According to r2SCAN+rVV10, methoxo(methyl)bis(methylcyclopentadienyl)hafnium adsorbed on TiN (100), bare (1.16 nm² cell) has a shortest distance from the molecule's O to the surface's Ti of 2.40 Å, an elongation of the molecule's most stretched Hf-O bond on adsorption of 6 % and a net Bader charge of the adsorbed molecule of -0.16 e.